DFT results

- AlPd6Mo [P4/mmm], neutral missing Pd atom (next to 4 Al and 8 Pd), 32-atom supercell, referenced to the pure elements: r2SCAN (remark: doubtful: it includes the strain energy of another functional's geometry) formation energy 1.56 eV
- Cu2Pd5Hf [C2/m], neutral missing Cu atom, 32-atom supercell, referenced to the pure elements: optPBE-vdW (remark: doubtful: it includes the strain energy of another functional's geometry) formation energy 0.79 eV
- η2-AlCu [C2/m], neutral Cu vacancy (site 1 of 3), 30-atom cell, Al-rich: r2SCAN formation energy 0.69 eV
- Cd2MgS3 [Cm], neutral missing S atom (site 3 of 6), 36-atom supercell, referenced to the pure elements: LAK (remark: doubtful: it includes the strain energy of another functional's geometry) formation energy 3.08 eV
- LaSe2 [C2/m], neutral missing La atom, supercell size: 24 atoms, chemical potential limit: Se-rich: PBEsol+D3(BJ) (remark: doubtful: it includes the strain energy of another functional's geometry) formation energy 3.23 eV
- Al3Ag4 [R3], neutral H at an interstitial site, supercell size: 28 atoms, chemical potential limit: Ag-rich: MS1 (remark: doubtful: it includes the strain energy of another functional's geometry) formation energy 0.78 eV
- Zr4VCN4 [P1], neutral N vacancy (site 4 of 4), 30-atom cell, from the pure elements: LDA (remark: doubtful: it includes the strain energy of another functional's geometry) formation energy 3.99 eV
- Ca2BaAs2O8 [R-3], neutral missing Ca atom, 26-atom supercell, referenced to the pure elements: r2SCAN formation energy 11.01 eV